First-principles data

Within r2SCAN, an O atom (bonded to 1 In, 1 Ga and 2 Zn; 2.91 Å from the defect) at an O vacancy (charge 0; the missing O was bonded to 2 In, 1 Ga and 1 Zn; nearest metals In at 2.0 Å, In at 2.1 Å, Ga at 2.4 Å, Zn at 2.4 Å and In at 3.2 Å) in a-InGaZnO<sub>4</sub> (remark: such values missed their lab check; a learned potential made the glass; the sign means little, as η is near 1) is found to have a C_Q(¹⁷O) of -1.52 MHz and a η<sub>Q</sub> of 0.94.